First-principles data

We ran r2SCAN on CrZnZr₂ (space group P4/mmm, No. 123) and found that its avg. spin mag. moment per Cr (own + induced) is 1.73 Bohr magnetons.

We ran r2SCAN on PtTa₂V (space group Ama2, No. 40) and found that its avg. spin mag. moment per V (own + induced) is 0.99 Bohr magnetons.

We ran r2SCAN on BaCaFeSe₃ (space group Cmcm, No. 63) and found that its avg. spin mag. moment per Fe (own + induced) is 3.95 Bohr magnetons.

When F₆NiSn₂ (space group C2/c, No. 15) is calculated with r2SCAN+U, the avg. spin mag. moment per Ni (own + induced) is 2 Bohr magnetons.

When iron(II) sulfite (FeSO₃) (space group Pnma, No. 62) is calculated with r2SCAN+U, the avg. spin mag. moment per Fe (own + induced) is 4 Bohr magnetons.

When Cl₆CrCsPb (space group P312, No. 149) is calculated with r2SCAN+U+rVV10, the avg. spin mag. moment per Cr (own + induced) is 3 Bohr magnetons.

We ran r2SCAN on Ba2PaWO6 (space group Fm-3m) and found that its avg. spin mag. moment per W (own + induced) is 2.87 Bohr magnetons.

When GePdV₆ (space group Pm3̄, No. 200) is calculated with r2SCAN, the avg. spin mag. moment per V (own + induced) is 1.15 Bohr magnetons.

We ran r2SCAN on CrNa₄Sc₃Se₈ (space group R3̄m, No. 166) and found that its avg. spin mag. moment per Cr (own + induced) is 3 Bohr magnetons.

We ran r2SCAN+rVV10 on BaMnSe₃Zn (space group Cmcm, No. 63) and found that its avg. spin mag. moment per Mn (own + induced) is 5 Bohr magnetons.

We ran r2SCAN on Mn₂Ti₃W (space group P4/mmm, No. 123) and found that its avg. spin mag. moment per Mn (own + induced) is 2.03 Bohr magnetons.

We ran r2SCAN on W2Mn2Fe2GaAl (space group P-4m2) and found that its avg. spin mag. moment per Mn (own + induced) is 1.79 Bohr magnetons and its avg. spin mag. moment per Fe (own + induced) is 1.93 Bohr magnetons.

When Br₅ClRb₂Tc (space group I4mm, No. 107) is calculated with r2SCAN+rVV10, the avg. spin mag. moment per Tc (own + induced) is 3 Bohr magnetons.

We ran r2SCAN+U+rVV10 on Br₆K₂MnV (space group P2₁/c, No. 14) and found that its avg. spin mag. moment per Mn (own + induced) is 5 Bohr magnetons and its avg. spin mag. moment per V (own + induced) is 3 Bohr magnetons.

We ran r2SCAN on CrCuFeO₄ (space group P4₁22, No. 91) and found that its avg. spin mag. moment per Fe (own + induced) is 4.42 Bohr magnetons and its avg. spin mag. moment per Cr (own + induced) is 2.26 Bohr magnetons.

We ran r2SCAN+U on double perovskite Ba2MnWO6 (space group Fm-3m) and found that its avg. spin mag. moment per Mn (own + induced) is 5 Bohr magnetons.

When Cd₂CoF₆ (space group P4₂/mnm, No. 136) is calculated with r2SCAN+U, the avg. spin mag. moment per Co (own + induced) is 3 Bohr magnetons.

When CuFO₃Ru (space group P1̄, No. 2) is calculated with r2SCAN, the avg. spin mag. moment per Cu (own + induced) is 0.83 Bohr magnetons and the avg. spin mag. moment per Ru (own + induced) is 2.43 Bohr magnetons.

When potassium tetraperoxochromate(V) (K₃Cr(O₂)₄) (space group I4̄2m, No. 121) is calculated with r2SCAN, the avg. spin mag. moment per Cr (own + induced) is 1 Bohr magnetons.

We ran r2SCAN on O₈RuSnSr₄ (space group P4/mmm, No. 123) and found that its avg. spin mag. moment per Ru (own + induced) is 2.02 Bohr magnetons.

We ran r2SCAN on F₈K₂Ru (space group C2/m, No. 12) and found that its avg. spin mag. moment per Ru (own + induced) is 2 Bohr magnetons.

When ordered spinel Ge₃Li₂NiO₈ is calculated with r2SCAN+U, the avg. spin mag. moment per Ni (own + induced) is 2 Bohr magnetons.

When Ba₂O₆PrRu (space group C2/m, No. 12) is calculated with r2SCAN, the avg. spin mag. moment per Ru (own + induced) is 2.91 Bohr magnetons.

We ran r2SCAN+U on B₆Ba₈EuN₁₂ (space group Pm3̄m, No. 221) and found that its avg. spin mag. moment per Eu (own + induced) is 6.98 Bohr magnetons.

We ran r2SCAN on tantalum disulfide (TaS₂) (space group P6₃/mmc, No. 194) and found that its avg. spin mag. moment per Ta (own + induced) is 0.68 Bohr magnetons.

When Ruddlesden–Popper Fe₂O₇SrTb₂ is calculated with r2SCAN, the avg. spin mag. moment per Fe (own + induced) is 4.67 Bohr magnetons.

When Al₂FeSSe₃ (space group P1, No. 1) is calculated with r2SCAN, the avg. spin mag. moment per Fe (own + induced) is 4 Bohr magnetons.

We ran r2SCAN on GdBiV2O8 (space group I-4m2) and found that its avg. spin mag. moment per Gd (own + induced) is 7 Bohr magnetons.

When Br₄Cs₂F₂Nb (space group C2/m, No. 12) is calculated with r2SCAN+rVV10, the avg. spin mag. moment per Nb (own + induced) is 1 Bohr magnetons.

We ran r2SCAN on F₆PdTl (space group P1̄, No. 2) and found that its avg. spin mag. moment per Pd (own + induced) is 1 Bohr magnetons.

We ran r2SCAN on IrRhV₂ (space group Amm2, No. 38) (remark: With all its spins parallel, the crystal lies 1.6 meV per spin above this order in r2SCAN, which is far less than in the model. So its spins don't follow the model, and none of these values can be relied on) and found that its avg. spin mag. moment per V (own + induced) is 0.30 Bohr magnetons.

We ran r2SCAN on CaMn4Al8 (space group I4/mmm) (remark: With all its spins parallel, the crystal lies 18 meV per spin above this order in r2SCAN, which is far more than in the model. So its spins don't follow the model, and none of these values can be relied on) and found that its avg. spin mag. moment per Mn (own + induced) is 2.89 Bohr magnetons.